| Compound | Symmetry | Case | Functional | Remark | Result |
|---|---|---|---|---|---|
| Ti5CrMn6 | Immm | - | DFT-PBEsol | - | volume 12 Å³/atom |
| C₆GeSi₅ | P3m1 | - | PET-MAD-S 1.6 (machine-learned potential) | - | formation energy 0.5 eV/atom |
| Sc₂Ru₃Co | R3̄m | uniaxial strain ε = +2% along [0001] | DFT-PBEsol | - | volume 15 Å³/atom |
| Cu2SiSe3 | Cm | - | DFT-PBEsol | doubtful: it relaxed to a cell whose proportions differ from the given one's by over 8% | density of states within about 0.4 eV of the Fermi level 0.154 states/eV per atom |